Simulation summary

C2H6MgO6 [P21/c]; r2SCAN+rVV10; root-mean-square displacement of Mg along one axis at 298 K: 0.111 angstrom; root-mean-square displacement of H along one axis at 298 K: 0.203 angstrom; root-mean-square displacement of C along one axis at 298 K: 0.134 angstrom; root-mean-square displacement of O along one axis at 298 K: 0.143 angstrom
MgMnMo2N4 [P2/c]; DFT (r2SCAN); rms displacement u<sub>rms</sub> of Mo along [100] at T = 298 K: 0.042 angstrom; u<sub>rms</sub>(Mo) along b at 298 K: 0.041 angstrom; rms displacement of Mo along c at 298 K: 0.040 angstrom; rms displacement u<sub>rms</sub> of N along [100] at T = 298 K: 0.057 angstrom; u<sub>rms</sub>(N) along b at 298 K: 0.058 angstrom; rms displacement of N along c at 298 K: 0.058 angstrom